Relaxed structures from a DFT study of these cases:
- a regular Si-Si bond with added H and OH near the interface of Si4O5N2 on Si(001)
- a regular Si-Si bond near the interface of Si4O5N2 on Si(001)

They can include metastable forms and reference structures, such as a clean host or a free molecule. Learned potentials proposed many of the starting structures, and made any amorphous part.

A periodic cell (H8N22O55Si154, charge +2), relaxed in HSE06:
239
Lattice="11.5491 0 0 0 11.5491 0 -0.5436 -0.5228 28.8671" pbc="T T T"
O 10.892 7.207 0.15
O 0.392 11.348 0.317
O 3.299 11.322 0.348
Si 10.3 11.392 0.519
Si 9.19 3.744 0.614
O 5.235 6.044 0.589
Si 4.929 11.184 0.611
Si 2.161 3.563 0.691
Si 4.479 7.579 0.707
Si 9.478 7.421 1.016
Si 2.188 7.57 1.036
Si 5 3.311 1.122
Si 1.837 11.35 1.13
Si 9.598 1.747 1.858
O 5.496 8.039 1.88
Si 9.568 9.557 1.971
Si 5.643 1.394 2.058
Si 1.77 5.516 2.06
Si 1.845 1.827 2.244
Si 5.5 5.289 2.201
Si 9.369 5.477 2.217
Si 5.527 9.643 2.33
Si 1.811 9.43 2.399
Si 7.654 1.707 3.318
Si 7.632 9.637 3.398
Si 11.377 1.857 3.451
Si 11.379 5.548 3.456
Si 7.454 5.605 3.506
Si 11.338 9.45 3.541
Si 3.766 1.81 3.555
Si 3.605 5.633 3.551
Si 3.682 9.59 3.758
Si 7.513 3.631 4.786
Si 11.354 7.496 4.833
Si 7.508 7.628 4.752
Si 11.381 11.446 4.803
Si 7.603 11.459 4.846
Si 3.734 3.722 4.921
Si 11.389 3.701 4.889
Si 3.697 7.566 4.928
Si 3.692 -0.042 5.016
Si 1.708 -0.075 6.236
Si 5.676 -0.112 6.234
Si 9.5 -0.108 6.215
Si 1.768 3.698 6.245
Si 5.657 3.682 6.25
Si 9.436 3.699 6.202
Si 1.728 7.544 6.216
Si 9.42 7.536 6.172
Si 5.648 7.566 6.22
Si 1.738 9.506 7.532
Si 9.459 9.486 7.536
Si 1.742 1.797 7.622
Si 5.635 1.77 7.616
Si 9.464 1.789 7.596
Si 1.76 5.637 7.598
Si 5.658 5.636 7.582
Si 9.428 5.633 7.569
Si 5.622 9.496 7.574
Si 3.689 1.757 8.94
Si 3.707 5.64 8.94
Si 11.368 5.637 8.944
Si -0.167 9.507 8.909
Si 3.658 9.504 8.89
Si 7.548 9.502 8.927
Si -0.168 1.787 8.97
Si 7.546 1.764 8.964
Si 7.544 5.638 8.974
Si -0.161 -0.15 10.326
Si 3.666 -0.162 10.302
Si 7.532 -0.153 10.34
Si -0.164 3.702 10.307
Si 3.694 3.682 10.276
Si 7.529 3.687 10.293
Si -0.154 7.602 10.275
Si 3.669 7.605 10.272
Si 7.539 7.594 10.296
Si 9.447 3.65 11.627
Si 1.78 3.664 11.648
Si 5.606 3.688 11.643
Si 9.478 7.621 11.632
Si 5.591 7.669 11.624
Si 1.771 -0.165 11.704
Si 5.572 -0.157 11.678
Si 9.467 -0.147 11.695
Si 1.756 7.567 11.669
Si 9.492 5.624 12.842
Si 5.542 5.699 12.854
Si 5.569 1.762 13.028
Si 1.761 5.593 12.971
Si 1.752 1.763 13.07
Si 9.45 1.768 13.066
Si 1.808 9.468 13.095
Si 5.621 9.528 13.126
Si 9.456 9.502 13.086
Si 7.524 5.78 14.039
Si -0.208 5.44 14.255
Si 3.7 5.675 14.313
Si -0.179 1.716 14.449
Si 7.487 1.726 14.389
Si 3.678 1.816 14.443
Si -0.149 9.423 14.413
Si 3.716 9.461 14.539
Si 7.562 9.63 14.526
Si 7.334 3.864 15.284
Si -0.123 7.362 15.536
Si 7.532 7.545 15.588
Si 3.613 3.811 15.748
Si -0.186 -0.227 15.815
Si 3.732 -0.095 15.822
Si -0.264 3.618 15.842
Si 3.738 7.469 15.875
Si 7.619 -0.008 16.068
Si 9.062 3.854 16.758
Si 5.625 4.445 16.793
Si 9.483 7.07 16.775
Si 5.783 6.795 16.946
Si 1.69 6.866 16.927
Si 1.744 0.193 17.025
H 1.727 1.693 17.022
Si 1.706 4.366 17.069
Si 5.569 -0.034 17.321
N 9.283 5.421 17.423
Si 9.677 -0.036 17.486
O 8.29 2.751 17.779
O 1.381 7.816 18.235
O 5.344 10.116 18.209
O 6.032 3.947 18.337
N 5.64 1.343 18.445
N 9.756 7.628 18.411
O 6.282 6.972 18.505
O 9.471 10.226 18.451
O 10.23 1.103 18.56
Si 6.89 2.597 18.611
O 1.979 3.707 18.557
Si 9.691 6.008 18.953
Si 1.836 -0.054 19.359
Si 9.383 8.935 19.413
O 11.115 5.444 19.476
Si 4.41 9.941 19.548
N 3.548 -0.103 19.622
O 3.409 8.663 19.57
Si 1.805 8.363 19.686
Si 4.53 1.317 19.805
Si 7.134 7.071 19.878
N 1.038 1.483 19.955
Si 1.913 3.033 20.033
N 7.795 8.671 20.012
N 1.183 9.981 20.043
Si 10.865 1.306 20.056
O 7.385 2.324 20.12
N 8.478 5.936 20.138
N 3.469 2.514 20.591
O 1.345 7.098 20.69
O 7.546 -0.298 20.819
Si 0.441 5.697 20.819
O 10.368 9.015 20.752
O 5.398 9.707 20.805
O 10.625 -0.02 20.942
O 10.142 2.473 20.928
H 6.145 6.853 20.939
O 1.317 4.291 20.977
Si 6.997 9.751 21.048
Si 7.031 1.188 21.241
Si -0.097 10.169 21.173
N 5.352 1.154 21.36
Si 9.006 5.631 21.73
N 10.741 5.848 22.044
H 2.884 0.501 22.108
Si 3.861 1.594 22.081
O 8.625 4.146 22.235
Si 9.238 2.655 22.28
O 7.975 1.65 22.468
O 8.074 6.652 22.602
O 7.269 9.259 22.589
O 0.552 10.296 22.673
Si 7.2 7.815 23.287
O 5.619 7.376 23.382
O 10.142 2.435 23.6
O 3.928 2.01 23.672
H 1.222 4.632 23.734
Si 10.951 6.098 23.727
H 6.76 4.887 24.144
O 10.813 7.679 24.104
Si 1.001 10.835 24.151
N 0.819 5.336 24.336
O 3.176 8.052 24.337
O 2.505 -0.12 24.402
O 9.615 5.52 24.482
O 0.062 0.516 24.582
Si 4.662 7.507 24.668
Si 3.573 0.989 24.917
Si 10.48 1.602 24.932
N 7.815 7.793 24.897
N 7.011 5.094 25.106
N 0.852 9.443 25.149
Si 8.366 6.164 25.274
O 4.898 0.201 25.424
O 4.529 6.046 25.433
Si 10.893 8.694 25.364
O 9.743 9.808 25.498
O 9.243 0.793 25.57
H 7.635 3.616 25.628
Si 2.139 8.418 25.551
N 5.339 8.587 25.815
O 10.998 2.663 26.032
Si 1.308 5.438 25.983
Si 7.018 8.828 26.022
N 7.241 10.535 26.077
O 3.088 1.897 26.184
O 7.7 2.835 26.219
Si 5.668 5.182 26.179
O 1.757 6.978 26.2
Si 8.89 10.952 26.269
O 2.478 4.409 26.482
Si 5.852 -0.169 26.686
O 10.872 7.84 26.737
O 2.9 9.244 26.703
N 5.136 3.666 26.825
N 8.81 6.135 26.92
Si 3.45 3.229 27.041
N -0.063 5.16 27.015
Si 4.407 9.007 27.173
Si 6.552 2.727 27.313
Si -0.507 3.532 27.375
Si 10.424 6.441 27.41
O 6.182 1.177 27.525
O 7.363 8.328 27.54
O 6.266 5.899 27.572
N 5.048 10.416 27.89
O 9.196 10.987 27.869
Si 7.633 6.788 27.967
O 4.37 7.781 28.225
O 0.637 2.845 28.293
O 9.697 3.49 28.269
H 1.208 7.272 28.517
H 5.413 5.549 28.717
N 3.233 2.983 28.789
O 7.118 3.214 28.794

A periodic cell (H8N22O55Si154, charge +2), relaxed in HSE06:
239
Lattice="11.5491 0 0 0 11.5491 0 -0.5436 -0.5228 28.8671" pbc="T T T"
H 4.042 4.751 0.052
O 10.887 7.189 0.14
O 3.3 11.331 0.337
O 0.393 11.357 0.318
Si 10.298 11.386 0.519
Si 9.19 3.745 0.607
Si 4.926 11.141 0.595
O 5.059 5.962 0.676
Si 4.527 7.512 0.677
Si 2.099 3.616 0.762
Si 9.458 7.41 0.98
Si 2.232 7.611 1.029
Si 1.838 11.349 1.123
Si 5.079 3.293 1.245
Si 9.596 1.747 1.853
O 5.536 8.009 1.855
Si 9.565 9.542 1.957
Si 5.646 1.322 2.075
Si 1.763 5.582 2.102
Si 5.447 5.354 2.214
Si 9.35 5.483 2.208
Si 1.859 1.822 2.25
Si 5.53 9.602 2.311
Si 1.807 9.439 2.405
Si 7.661 1.71 3.328
Si 11.375 1.864 3.449
Si 7.631 9.634 3.389
Si 7.431 5.611 3.492
Si 11.352 5.559 3.461
Si 11.328 9.453 3.534
Si 3.772 1.814 3.573
Si 3.588 5.613 3.615
Si 3.687 9.574 3.749
Si 7.504 7.626 4.748
Si 7.5 3.645 4.783
Si 11.345 7.505 4.838
Si 11.38 11.447 4.798
Si 7.603 11.453 4.844
Si 11.383 3.706 4.89
Si 3.685 7.566 4.949
Si 3.699 -0.06 5.015
Si 3.714 3.71 4.963
Si 1.708 -0.08 6.231
Si 5.68 -0.113 6.238
Si 9.5 -0.105 6.214
Si 9.426 3.7 6.2
Si 1.715 7.547 6.227
Si 9.411 7.541 6.175
Si 5.646 7.568 6.223
Si 1.747 3.686 6.267
Si 5.656 3.679 6.262
Si 1.732 9.508 7.539
Si 9.456 9.489 7.537
Si 1.732 1.784 7.632
Si 5.634 1.767 7.622
Si 9.459 1.79 7.596
Si 1.754 5.636 7.604
Si 5.656 5.638 7.586
Si 9.424 5.634 7.568
Si 5.621 9.496 7.578
Si 3.685 1.755 8.941
Si 3.704 5.641 8.942
Si 11.362 5.637 8.947
Si 3.655 9.504 8.892
Si 7.547 9.505 8.93
Si 11.376 9.51 8.914
Si 7.544 1.762 8.968
Si 11.372 1.78 8.976
Si 7.542 5.638 8.976
Si -0.168 -0.152 10.335
Si 3.664 -0.163 10.305
Si 7.531 -0.153 10.345
Si -0.166 3.699 10.308
Si 3.692 3.681 10.276
Si 7.529 3.687 10.294
Si -0.157 7.603 10.278
Si 3.666 7.605 10.274
Si 7.539 7.595 10.297
Si 9.445 3.648 11.629
Si 1.778 3.663 11.647
Si 5.605 3.687 11.642
Si 9.476 7.622 11.635
Si 5.59 7.67 11.624
Si 1.769 -0.165 11.706
Si 5.57 -0.156 11.68
Si 9.463 -0.148 11.702
Si 1.754 7.569 11.67
Si 9.493 5.624 12.842
Si 5.542 5.699 12.852
Si 5.568 1.763 13.029
Si 1.761 5.592 12.97
Si 1.752 1.764 13.071
Si 9.45 1.769 13.069
Si 1.807 9.469 13.096
Si 5.62 9.529 13.127
Si 9.454 9.501 13.091
Si 7.523 5.779 14.037
Si -0.208 5.44 14.254
Si 3.7 5.675 14.311
Si -0.178 1.717 14.45
Si 7.485 1.726 14.39
Si 3.678 1.817 14.444
Si -0.148 9.425 14.414
Si 3.716 9.463 14.54
Si 7.56 9.633 14.528
Si 7.333 3.864 15.283
Si -0.12 7.362 15.533
Si 7.531 7.546 15.585
Si 3.613 3.812 15.746
Si -0.183 -0.225 15.817
Si 3.735 -0.093 15.823
Si -0.263 3.619 15.842
Si 3.739 7.47 15.872
Si 7.621 -0.005 16.07
Si 9.062 3.854 16.755
Si 5.625 4.447 16.792
Si 9.484 7.072 16.767
Si 5.783 6.796 16.942
Si 1.693 6.867 16.925
Si 1.748 0.195 17.026
H 1.73 1.695 17.021
Si 1.708 4.367 17.069
Si 5.572 -0.03 17.324
N 9.286 5.423 17.414
Si 9.681 -0.032 17.486
O 8.29 2.755 17.78
O 1.388 7.823 18.23
O 5.348 10.12 18.21
O 6.032 3.95 18.336
N 5.643 1.346 18.45
N 9.76 7.629 18.402
O 9.477 10.228 18.448
O 6.284 6.976 18.5
O 10.232 1.107 18.562
Si 6.892 2.603 18.614
O 1.986 3.705 18.555
Si 9.696 6.009 18.944
Si 1.841 -0.052 19.359
Si 9.387 8.935 19.406
O 11.123 5.445 19.462
N 3.553 -0.1 19.627
O 3.417 8.665 19.57
Si 4.417 9.944 19.551
Si 1.812 8.365 19.682
Si 4.534 1.319 19.81
Si 7.137 7.073 19.872
N 1.043 1.483 19.956
Si 1.917 3.034 20.033
N 7.799 8.674 20.003
N 1.188 9.982 20.04
Si 10.87 1.306 20.058
O 7.385 2.334 20.124
N 8.482 5.936 20.126
N 3.472 2.516 20.597
O 1.353 7.099 20.681
O 10.373 9.012 20.744
O 7.549 -0.289 20.809
Si 0.446 5.7 20.807
O 5.407 9.711 20.807
O 10.63 -0.022 20.94
O 10.151 2.471 20.934
H 6.149 6.852 20.932
O 1.32 4.294 20.973
Si 7.008 9.757 21.044
Si 7.037 1.194 21.242
Si -0.094 10.165 21.167
N 5.357 1.16 21.367
Si 9.011 5.635 21.719
N 10.746 5.855 22.026
H 2.889 0.504 22.111
Si 3.864 1.597 22.086
O 8.632 4.15 22.228
Si 9.245 2.66 22.285
O 7.982 1.652 22.47
O 8.084 6.663 22.582
O 7.295 9.271 22.582
O 0.552 10.284 22.668
Si 7.215 7.824 23.277
O 5.63 7.404 23.353
O 10.145 2.443 23.609
O 3.923 2.003 23.684
H 1.242 4.655 23.701
Si 10.955 6.106 23.709
H 6.803 4.848 24.09
O 10.82 7.684 24.096
Si 0.999 10.824 24.144
N 0.824 5.342 24.313
O 3.187 8.067 24.322
O 2.506 -0.135 24.395
O 9.627 5.518 24.459
O 0.068 0.513 24.569
Si 4.673 7.511 24.642
Si 3.583 0.955 24.909
Si 10.489 1.599 24.933
N 7.828 7.788 24.884
N 7.027 5.077 25.052
N 0.86 9.439 25.149
Si 8.373 6.151 25.256
O 4.905 0.172 25.407
O 4.532 6.034 25.366
Si 10.901 8.689 25.363
Si 2.154 8.418 25.542
O 9.756 9.806 25.504
O 9.255 0.791 25.572
H 7.642 3.628 25.61
N 5.356 8.578 25.802
O 11.029 2.643 26.043
Si 1.31 5.444 25.956
Si 7.036 8.819 26.016
Si 5.692 5.211 26.139
N 7.251 10.533 26.067
O 3.107 1.85 26.211
O 7.725 2.852 26.213
O 1.779 6.972 26.186
Si 8.897 10.949 26.269
O 2.488 4.395 26.431
Si 5.862 -0.18 26.676
O 10.895 7.831 26.733
O 2.919 9.238 26.696
N 5.156 3.668 26.762
Si 3.497 3.238 26.923
N 8.828 6.125 26.898
N -0.044 5.155 27.005
Si 4.426 8.982 27.164
Si 6.565 2.734 27.291
Si -0.488 3.53 27.374
O 6.284 5.963 27.45
Si 10.429 6.433 27.399
O 6.169 1.186 27.494
O 7.411 8.341 27.53
Si 7.615 6.773 27.927
N 5.058 10.403 27.881
O 9.198 10.993 27.87
O 4.388 7.764 28.212
O 0.675 2.862 28.301
O 9.726 3.478 28.28
H 1.177 7.283 28.531
N 3.285 3.205 28.813
O 7.125 3.196 28.779

A periodic cell (H8N22O55Si154, charge +1, net moment 1 μB), relaxed in HSE06:
239
Lattice="11.5491 0 0 0 11.5491 0 -0.5436 -0.5228 28.8671" pbc="T T T"
O 10.892 7.215 0.145
O 0.393 11.332 0.335
O 3.292 11.296 0.352
Si 10.303 11.389 0.542
Si 9.247 3.754 0.598
O 5.209 6.076 0.595
Si 4.93 11.222 0.641
Si 2.216 3.548 0.684
Si 4.475 7.605 0.73
Si 5.146 3.334 0.933
Si 9.48 7.413 1.021
Si 2.188 7.569 1.059
Si 1.84 11.343 1.149
Si 9.592 1.75 1.863
O 5.497 8.066 1.893
Si 9.561 9.548 1.985
Si 5.536 1.447 2.101
Si 1.792 5.497 2.062
Si 5.487 5.221 2.17
Si 9.381 5.468 2.225
Si 1.87 1.818 2.258
Si 5.52 9.667 2.349
Si 1.81 9.426 2.423
Si 7.607 1.696 3.284
Si 11.384 1.844 3.443
Si 7.623 9.63 3.413
Si 11.394 5.535 3.456
Si 3.63 5.609 3.543
Si 7.434 5.587 3.48
Si 3.747 1.725 3.622
Si 11.332 9.438 3.554
Si 3.678 9.575 3.789
Si 7.502 7.604 4.744
Si 7.586 -0.085 4.842
Si 7.509 3.614 4.769
Si 11.354 7.479 4.84
Si 11.371 11.438 4.811
Si 3.725 3.688 4.912
Si 11.388 3.685 4.889
Si 3.694 7.534 4.93
Si 3.65 -0.081 5.078
Si 1.768 3.68 6.245
Si 5.651 3.664 6.239
Si 9.426 3.684 6.193
Si 1.726 7.526 6.223
Si 5.645 7.547 6.22
Si 9.412 7.52 6.169
Si 5.664 11.413 6.245
Si 9.482 11.433 6.214
Si 1.674 11.433 6.276
Si 9.449 9.471 7.532
Si 1.731 1.78 7.628
Si 5.63 1.756 7.613
Si 9.458 1.778 7.596
Si 1.752 5.616 7.6
Si 5.654 5.615 7.578
Si 9.422 5.615 7.565
Si 1.712 9.473 7.558
Si 5.622 9.475 7.58
Si 3.683 1.743 8.938
Si 3.703 5.624 8.938
Si 11.359 5.621 8.944
Si 3.651 9.486 8.891
Si 7.544 9.483 8.931
Si 11.361 9.482 8.923
Si 7.539 1.751 8.963
Si 11.371 1.775 8.975
Si 7.538 5.621 8.972
Si -0.171 -0.166 10.328
Si 3.661 -0.177 10.3
Si 7.527 -0.167 10.339
Si -0.173 3.688 10.311
Si 3.688 3.667 10.276
Si 7.524 3.672 10.293
Si -0.17 7.58 10.285
Si 3.662 7.588 10.272
Si 7.535 7.576 10.298
Si 9.438 3.637 11.631
Si 1.773 3.651 11.647
Si 5.6 3.675 11.642
Si 9.468 7.602 11.642
Si 5.585 7.655 11.623
Si 1.765 -0.178 11.702
Si 5.566 -0.17 11.676
Si 9.459 -0.159 11.697
Si 1.748 7.553 11.669
Si 9.483 5.608 12.85
Si 5.537 5.686 12.853
Si 5.564 1.75 13.027
Si 1.756 5.58 12.971
Si 1.746 1.75 13.069
Si 9.443 1.756 13.067
Si 1.801 9.455 13.093
Si 5.616 9.515 13.125
Si 9.449 9.489 13.088
Si 7.515 5.768 14.043
Si -0.213 5.43 14.256
Si 3.695 5.664 14.312
Si -0.184 1.707 14.448
Si 7.48 1.716 14.39
Si 3.673 1.806 14.442
Si -0.154 9.414 14.413
Si 3.711 9.45 14.536
Si 7.556 9.62 14.527
Si 7.327 3.853 15.286
Si -0.127 7.353 15.536
Si 7.527 7.536 15.59
Si 3.608 3.8 15.747
Si -0.19 -0.235 15.816
Si 3.728 -0.105 15.82
Si -0.268 3.609 15.842
Si 3.734 7.459 15.872
Si 7.616 -0.018 16.068
Si 9.058 3.848 16.756
Si 5.619 4.438 16.793
Si 9.48 7.063 16.775
Si 5.779 6.787 16.947
Si 1.688 6.86 16.925
Si 1.741 0.186 17.023
H 1.726 1.685 17.021
Si 1.702 4.358 17.067
Si 5.567 -0.041 17.317
N 9.278 5.414 17.424
Si 9.676 -0.041 17.488
O 8.287 2.745 17.776
O 1.383 7.815 18.232
O 5.344 10.111 18.209
O 6.028 3.942 18.338
N 5.637 1.338 18.438
N 9.755 7.621 18.411
O 6.278 6.967 18.506
O 9.475 10.22 18.452
O 10.225 1.099 18.564
Si 6.887 2.592 18.607
O 1.976 3.701 18.556
Si 9.687 6.001 18.954
Si 1.833 -0.058 19.357
Si 9.384 8.928 19.414
O 11.113 5.437 19.474
Si 4.411 9.938 19.549
N 3.546 -0.108 19.617
O 3.41 8.659 19.572
Si 1.805 8.359 19.684
Si 4.528 1.312 19.798
Si 7.13 7.068 19.879
N 1.035 1.478 19.956
Si 1.911 3.029 20.032
N 7.794 8.668 20.008
N 1.181 9.976 20.039
Si 10.862 1.302 20.061
O 7.383 2.324 20.115
N 8.473 5.933 20.139
N 3.469 2.509 20.584
O 1.345 7.093 20.684
O 7.548 -0.297 20.806
Si 0.437 5.694 20.818
O 10.37 9.01 20.752
O 5.401 9.706 20.804
O 10.623 -0.027 20.941
O 10.14 2.468 20.935
H 6.139 6.852 20.938
O 1.312 4.287 20.974
Si 7.002 9.752 21.047
Si 7.032 1.187 21.235
Si -0.094 10.164 21.175
N 5.354 1.147 21.348
Si 9.002 5.638 21.736
N 10.737 5.858 22.037
H 2.884 0.499 22.096
Si 3.865 1.587 22.076
O 8.624 4.149 22.235
Si 9.236 2.657 22.289
O 7.972 1.65 22.464
O 8.069 6.668 22.592
O 7.285 9.273 22.585
O 0.562 10.296 22.666
Si 7.208 7.833 23.297
O 5.625 7.413 23.385
O 10.133 2.438 23.609
O 3.948 2.001 23.658
H 1.187 4.631 23.74
Si 10.952 6.127 23.721
H 6.763 4.913 24.129
O 10.813 7.709 24.084
Si 1.012 10.843 24.147
N 0.825 5.376 24.318
O 3.189 8.086 24.336
O 2.519 -0.119 24.387
O 9.617 5.545 24.469
O 0.073 0.53 24.557
Si 4.67 7.534 24.679
Si 3.587 0.989 24.915
Si 10.498 1.613 24.943
N 7.824 7.809 24.901
N 7.012 5.117 25.091
N 0.857 9.457 25.148
Si 8.369 6.174 25.279
O 4.907 0.204 25.433
O 4.533 6.065 25.418
Si 10.898 8.707 25.361
O 9.752 9.821 25.502
O 9.279 0.802 25.606
H 7.615 3.603 25.585
Si 2.152 8.443 25.553
N 5.347 8.601 25.835
O 11.043 2.681 26.018
Si 1.321 5.462 25.968
Si 7.027 8.839 26.038
N 7.251 10.546 26.086
O 3.085 1.911 26.153
O 7.661 2.809 26.153
Si 5.67 5.195 26.167
O 1.771 7.001 26.191
Si 8.901 10.958 26.29
O 2.486 4.419 26.417
Si 5.863 -0.156 26.704
O 10.878 7.835 26.72
O 2.91 9.276 26.699
N 5.14 3.679 26.792
N 8.818 6.134 26.918
Si 3.449 3.245 27.017
N -0.036 5.172 27.01
Si 4.409 9.031 27.195
Si 6.56 2.745 27.309
Si -0.454 3.537 27.376
Si 10.433 6.439 27.409
O 6.213 1.188 27.529
O 6.265 5.923 27.549
O 7.386 8.331 27.547
N 5.054 10.437 27.91
O 9.203 10.973 27.887
Si 7.635 6.783 27.969
O 4.355 7.804 28.237
O 0.657 2.83 28.303
O 9.754 3.51 28.26
H 1.204 7.281 28.542
N 3.218 3.006 28.734
O 7.231 3.264 28.72
H 5.371 5.548 28.732

A periodic cell (H8N22O55Si154), relaxed in HSE06:
239
Lattice="11.5491 0 0 0 11.5491 0 -0.5436 -0.5228 28.8671" pbc="T T T"
H 6.446 3.647 0.242
O 10.915 7.246 0.165
O 0.38 11.343 0.339
O 3.286 11.307 0.342
Si 9.271 3.767 0.438
Si 10.289 11.398 0.54
Si 2.301 3.56 0.624
Si 4.923 11.232 0.641
O 5.137 6.003 0.699
Si 4.557 7.51 0.7
Si 5.217 3.392 0.966
Si 9.465 7.422 0.988
Si 2.258 7.583 1.048
Si 1.836 11.348 1.143
Si 9.533 1.778 1.804
O 5.549 8.086 1.854
Si 1.776 5.509 2.02
Si 9.541 9.55 1.972
Si 5.495 1.463 2.113
Si 9.277 5.455 2.147
Si 1.855 1.844 2.215
Si 5.381 5.298 2.205
Si 5.511 9.665 2.32
Si 1.801 9.421 2.402
Si 7.573 1.713 3.271
Si 11.351 1.873 3.384
Si 11.333 5.521 3.367
Si 7.605 9.647 3.403
Si 7.368 5.607 3.461
Si 11.32 9.447 3.528
Si 3.707 1.736 3.621
Si 3.551 5.61 3.59
Si 3.666 9.573 3.767
Si 7.489 7.614 4.728
Si 7.579 -0.067 4.827
Si 7.484 3.639 4.75
Si 11.356 3.701 4.847
Si 11.321 7.467 4.787
Si 11.352 11.458 4.769
Si 3.68 3.689 4.929
Si 3.652 7.545 4.934
Si 3.632 -0.081 5.055
Si 9.397 7.531 6.146
Si 1.651 -0.104 6.248
Si 9.475 -0.101 6.194
Si 1.722 3.682 6.236
Si 5.628 3.673 6.226
Si 9.403 3.694 6.168
Si 1.681 7.536 6.204
Si 5.624 7.557 6.2
Si 5.649 11.428 6.224
Si 9.409 5.626 7.544
Si 1.678 9.486 7.536
Si 9.441 9.483 7.511
Si 1.703 1.783 7.615
Si 5.614 1.766 7.599
Si 9.446 1.792 7.578
Si 1.726 5.625 7.582
Si 5.637 5.626 7.561
Si 5.606 9.487 7.558
Si 3.664 1.754 8.919
Si 7.527 1.76 8.947
Si 3.683 5.635 8.916
Si 11.341 5.631 8.932
Si 3.63 9.498 8.864
Si 7.532 9.495 8.909
Si 11.342 9.497 8.916
Si 11.352 1.781 8.968
Si 7.525 5.631 8.953
Si -0.185 -0.155 10.324
Si 3.647 -0.168 10.281
Si 7.518 -0.158 10.322
Si -0.183 3.699 10.3
Si 3.676 3.678 10.258
Si 7.516 3.683 10.277
Si -0.181 7.591 10.273
Si 3.65 7.601 10.25
Si 7.527 7.587 10.278
Si 9.43 3.648 11.62
Si 1.766 3.663 11.635
Si 5.591 3.686 11.625
Si 9.458 7.612 11.629
Si 5.576 7.666 11.602
Si 1.757 -0.168 11.691
Si 5.557 -0.16 11.659
Si 9.447 -0.15 11.69
Si 1.741 7.565 11.654
Si 9.479 5.619 12.839
Si 5.533 5.699 12.836
Si 5.56 1.761 13.012
Si 1.754 5.592 12.96
Si 1.744 1.761 13.058
Si 9.439 1.766 13.058
Si 1.8 9.465 13.082
Si 5.612 9.525 13.109
Si 9.444 9.497 13.078
Si 7.51 5.78 14.03
Si -0.213 5.444 14.245
Si 3.696 5.676 14.302
Si -0.184 1.716 14.438
Si 7.477 1.728 14.379
Si 3.673 1.815 14.432
Si -0.155 9.424 14.401
Si 3.712 9.459 14.526
Si 7.553 9.627 14.516
Si 7.331 3.866 15.277
Si -0.122 7.365 15.528
Si 7.531 7.544 15.583
Si 3.614 3.812 15.738
Si -0.183 -0.227 15.806
Si 3.735 -0.097 15.811
Si -0.262 3.621 15.83
Si 3.743 7.469 15.867
Si 7.621 -0.009 16.055
Si 9.068 3.863 16.742
Si 5.626 4.447 16.788
Si 9.487 7.074 16.77
Si 5.79 6.796 16.948
Si 1.695 6.874 16.92
Si 1.749 0.19 17.018
H 1.731 1.689 17.015
Si 1.709 4.371 17.059
Si 5.577 -0.035 17.309
N 9.294 5.425 17.418
Si 9.685 -0.032 17.476
O 8.298 2.755 17.757
O 1.398 7.834 18.226
O 5.362 10.118 18.203
O 6.04 3.948 18.331
N 5.651 1.348 18.424
N 9.769 7.633 18.404
O 9.483 10.232 18.444
O 10.243 1.115 18.542
O 1.989 3.709 18.544
O 6.3 6.971 18.503
Si 6.902 2.599 18.594
Si 9.705 6.012 18.95
Si 1.854 -0.05 19.354
Si 9.394 8.939 19.409
O 11.136 5.455 19.466
Si 4.435 9.947 19.548
N 3.567 -0.099 19.607
O 3.429 8.671 19.564
Si 1.824 8.371 19.681
Si 4.547 1.323 19.789
N 1.056 1.488 19.943
Si 7.151 7.069 19.883
Si 10.882 1.316 20.04
Si 1.933 3.04 20.024
N 7.809 8.674 20.005
N 1.202 9.988 20.044
O 7.412 2.322 20.095
N 8.498 5.936 20.133
N 3.49 2.52 20.573
O 1.371 7.104 20.676
O 10.387 9.025 20.741
O 7.567 -0.295 20.8
Si 0.456 5.707 20.817
O 5.423 9.715 20.803
O 10.63 -0.014 20.91
O 10.173 2.485 20.918
H 6.155 6.847 20.934
O 1.336 4.3 20.963
Si 7.025 9.753 21.059
Si 7.058 1.192 21.223
Si -0.084 10.184 21.17
N 5.38 1.162 21.332
Si 9.029 5.658 21.739
N 10.769 5.877 22.037
H 2.917 0.509 22.079
Si 3.894 1.601 22.072
O 8.662 4.161 22.219
Si 9.266 2.672 22.271
O 8.01 1.655 22.442
O 8.116 6.716 22.558
O 7.328 9.284 22.59
O 0.551 10.351 22.665
Si 7.236 7.834 23.31
O 5.644 7.471 23.36
O 3.977 2.011 23.646
O 10.16 2.434 23.594
H 1.315 4.742 23.698
Si 10.979 6.136 23.731
O 10.833 7.717 24.106
Si 1.022 10.872 24.151
N 0.865 5.402 24.316
O 3.227 8.142 24.311
O 2.515 -0.067 24.361
O 9.645 5.538 24.454
O 0.074 0.542 24.615
H 7.179 4.266 24.577
Si 4.702 7.56 24.666
Si 3.605 1.013 24.914
Si 10.523 1.65 24.949
N 7.848 7.8 24.911
N 7.05 5.13 25.083
N 0.884 9.482 25.132
Si 8.392 6.143 25.294
O 4.891 0.175 25.426
H 7.923 1.843 25.428
O 4.552 6.099 25.382
Si 10.929 8.729 25.372
O 7.201 2.485 25.506
Si 2.198 8.49 25.535
O 9.793 9.871 25.481
O 9.25 0.856 25.6
N 5.376 8.623 25.836
O 10.977 2.74 26.033
Si 1.393 5.512 25.96
Si 7.054 8.843 26.039
O 3.114 1.946 26.14
Si 5.718 5.246 26.138
N 7.264 10.566 26.064
O 1.823 7.051 26.174
Si 8.908 10.963 26.285
O 2.543 4.46 26.41
Si 5.852 -0.167 26.701
N 5.178 3.704 26.691
O 10.924 7.895 26.749
O 2.949 9.328 26.677
N 8.887 6.167 26.923
Si 6.563 2.686 26.98
Si 3.514 3.282 27.006
N 0.037 5.235 27
Si 4.432 9.021 27.203
Si -0.321 3.597 27.377
O 6.288 6.067 27.432
Si 10.481 6.485 27.427
O 6.182 1.198 27.505
O 7.474 8.389 27.544
Si 7.644 6.806 27.932
N 5.075 10.431 27.924
O 9.226 11.014 27.868
O 0.87 2.833 28.141
O 7.636 3.242 28.079
O 4.338 7.794 28.222
O 10.065 3.59 28.471
H 1.219 7.301 28.549
N 3.323 3.005 28.727
